Compound & Space group & Case & Functional & Result \\
\hline
Nb₅Cr & P4/mmm & - & SCAN+rVV10 & volume 16.7 Å³/atom \\
VRuCoGa & P4mm & - & HSE06 hybrid DFT & bulk modulus 186 GPa \\
MoPO₅ & C2/c & at 4 GPa & optB88-vdW & magnetic moment 0.13 μB/atom \\
chromium diboride & R3̄m & - & HSE06 hybrid DFT & density of states within about 0.2 eV of the Fermi level 0.205 states/eV per atom \\
MnGeO₂ & Cmc2₁ & -2% biaxial strain in the (010) plane & rev-vdW-DF2 & volume 13.1 Å³/atom \\
Fe₃CuPtNi₇ & Pmmm & - & HSE06 hybrid DFT & computed band gap 0.00 eV \\
CaGeBr6 & Fm-3m & on the lattice of SrGeBr6 & HSE06 hybrid DFT & computed band gap 0.89 eV \\
Hf2S & P63/mmc & -1.6% uniaxial strain along [1-100] & r2SCAN meta-GGA & mean transverse strain 0.443 % \\
Ba₂Pd₆GaAs & R3̄m & -0.5% uniaxial strain along [0001] & GGA-PBEsol & volume 21.3 Å³/atom \\
C₉Si₇ & P3m1 & - & GGA-PBEsol & density of states within about 0.4 eV of the Fermi level 0.180 states/eV per atom \\
SrPbMo₂O₈ & I4̄ & +1.6% uniaxial strain along [001] & OFR2 & volume 14.7 Å³/atom \\
LuSiNO2 & Imma & - & SevenNet-l3i5 (machine-learned potential) & formation energy -2.30 eV/atom \\